Simulation summary

CdMgGe2P4(101) slab (I-4), top layer a half-occupied layer of P, then Mg, from the bulk band edges / r²SCAN / E_vac − E_CBM: 3.16 eV
IrCaSr3O6(02-21) slab (R-3c), top layer O (out of SrCaO2), then O, Sr, Ir, Sr and O, from the bulk band edges / HSE06 / E_vac − E_CBM: 3.40 eV
HfLa2O5(101) slab (Pnma), top layer a half-occupied layer of O, then Hf, from the bulk band edges / r²SCAN / E_vac − E_CBM: 1.31 eV
MnTiO4 (P21/c), (11-1) surface, ending in O over MnTiO2, from the bulk band edges / HSE06 / E_vac − E_CBM: 6.11 eV
Zn2VO3(PO4) (Cm), (010) surface, ending in Zn over O, from the bulk band edges / HSE06 / E_vac − E_CBM: 4.34 eV
BaTe3(201) slab (P-42_1m), top layer a half-occupied layer of Ba, then 3 Te, from the bulk band edges / r2SCAN+rVV10 / E_vac − E_CBM: 3.58 eV
ZnSeO3(010) slab (Pbca), top layer O, then Se, from the bulk band edges / HSE06 / E_vac − E_CBM: 1.55 eV
Ga2FeSe4(001) slab (P-42m), top layer a half-occupied layer of Fe, then 2 Se, from the bulk band edges / r²SCAN / E_vac − E_CBM: 5.10 eV
TaLaBa2O6(001) slab (P2_1/c), top layer O, then 2 Ba, from the bulk band edges / HSE06 / E_vac − E_CBM: -0.42 eV
V2ZnSrO7(10-1) slab (P2_1/c), top layer O, then ZnO and VO, from the bulk band edges / HSE06 / E_vac − E_CBM: 3.80 eV
RhPtCa2O6(001) slab (C2/m), top layer O, then Pt, from the bulk band edges / HSE06 / E_vac − E_CBM: 6.04 eV
BaMg2P2 (I4/mmm), (101) surface, ending in P over Mg, from the bulk band edges / r²SCAN / E_vac − E_CBM: 3.96 eV